Calculated properties

Calculations on the (100) TaV3C surface (Pnma) with DFT-PBEsol yield an E_surf of 3.08 J/m^2.